DFT results

PdAu2In2 in P-3m1 / r2SCAN / density: 11.80 g/cm³ / mean distance to the nearest neighbour: 2.753 Å / lattice constant a: 4.557 Å / lattice constant c: 5.715 Å / mean distance from the Pd site to its 6 nearest neighbours: 2.848 Å
BaSr2Lu2O6 in I4/mmm, tetragonal / HSE06 / density: 6.659 g/cm³ / mean distance to the nearest neighbour: 2.209 Å / lattice constant a: 4.271 Å / lattice constant c: 20.74 Å / mean distance from the Lu site to its 5 nearest neighbours: 2.145 Å
TiP4 in Cmmm, orthorhombic / r2SCAN+D3(BJ) / density: 3.586 g/cm³ / mean distance to the nearest neighbour: 2.269 Å / lattice constant a: 5.029 Å / lattice constant b: 10.14 Å / lattice constant c: 3.120 Å / mean distance from the P site to its 2 nearest neighbours: 2.203 Å
Co3Ga in Pm-3m, cubic, biaxial ε∥ = +1%, (001) plane / PBEsol / density: 9.250 g/cm³ / mean distance to the nearest neighbour: 2.490 Å / shortest distance from Ga to its first shell of neighbours: 2.490 Å / longest distance from Ga to its first shell of neighbours: 2.524 Å / strain normal to the (001) plane: -1.706 %